WC gives rhombohedral InBi<sub>2</sub>GaO<sub>6</sub> (R3) a calculated band gap of 2.9 eV.